Computed values

At the PBE level, Ni9Al3C (P4/mmm) (at 6 GPa) shows a change in volume of -3.030 %. At the PBEsol level, rhombohedral ordered Sn$_{0.5}$Ge$_{0.25}$Si$_{0.25}$ (No. 160) (P = 0.5 GPa) shows a change in volume of -0.865 %. According to PBE+D3(BJ), hexagonal ordered GaSe$_{0.5}$S$_{0.5}$ (No. 187) (P = 1 GPa) has a change in volume of -2.848 %. According to LDA, rhombohedral AuMnC$_2$O$_6$ (No. 148) (P = 10 GPa) has a change in volume of -8.152 %. At the PBEsol level, rhombohedral LaLuO$_3$ (No. 167) (P = 8 GPa) shows a change in volume of -5.026 %. According to rev-vdW-DF2, trigonal GeSi$_3$C$_3$Sn (No. 156) (P = 1 GPa) has a change in volume of -0.904 %. According to PBE+D3(BJ), In2PI (P3m1) (at 3 GPa) has a change in volume of -8.646 %. According to PBEsol, tetragonal ScGa$_2$AlO$_6$ (No. 123) (P = 3 GPa) has a change in volume of -2.301 %. According to PBE, rhombohedral CoAg (No. 166) (P = 9 GPa) has a change in volume of -5.941 %. At the PBE+D3(BJ) level, hexagonal MoSSe (No. 187) (P = 3 GPa) shows a change in volume of -4.676 %. At the PBEsol level, MgInAlO4 (R3m) (at 6 GPa) shows a change in volume of -3.291 %. At the PBEsol level, RuCoSi4 (R-3m) (at 1.5 GPa) shows a change in volume of -0.781 %. At the PBE level, tetragonal LuY$_2$O$_4$Cl (No. 123) (P = 3 GPa) shows a change in volume of -4.668 %. According to PBE, tetragonal ordered Ta$_{0.5}$Nb$_{0.5}$Co$_3$ (No. 123) (P = 12 GPa) has a change in volume of -4.375 %. According to PBE, rhombohedral MgY$_4$ScOs$_2$ (No. 166) (P = 4.5 GPa) has a change in volume of -4.740 %. At the PBEsol level, rhombohedral ordered In$_{0.2}$Ga$_{0.8}$As (No. 160) (P = 8 GPa) shows a change in volume of -9.342 %. According to PBEsol, LiZn4PBi2 (P4/mmm) (at 3 GPa) has a change in volume of -7.574 %. According to PBEsol, HfNbO4 (P-4m2) (at 5 GPa) has a change in volume of -2.278 %. At the PBEsol level, tetragonal CaPbTi$_2$O$_6$ (No. 123) (P = 4 GPa) shows a change in volume of -1.989 %. At the r²SCAN level, MoRuN (I-4m2) (at 8 GPa) shows a change in volume of -2.735 %. According to PBE, hexagonal HgBiO$_2$ (No. 194) (P = 1.5 GPa) has a change in volume of -2.173 %. According to PBE, tetragonal ordered Ba$_{0.5}$Sr$_{0.5}$HfO$_3$ (No. 123) (P = 2.5 GPa) has a change in volume of -1.519 %. According to PBEsol, rhombohedral ordered K$_{0.5}$Li$_{0.5}$TaO$_3$ (No. 155) (P = 3 GPa) has a change in volume of -2.141 %. At the PBE+D3(BJ) level, hexagonal ordered InSe$_{0.5}$S$_{0.5}$ (No. 187) (P = 0.5 GPa) shows a change in volume of -1.738 %.